| crystal | symmetry | method | volume [Å³/atom] |
|---|---|---|---|
| VHf2NbO8 | I-4 | MACE-MPA-0 (machine-learned potential) | 11 |
| PdNb2S6 | C2/m | r2SCAN+D3(BJ) | 19 |